Calculations on Rb3CsI4 in Pm-3m, no. 221 with r2SCAN+rVV10 yield a mean atomic volume of 50.9 Å³/atom.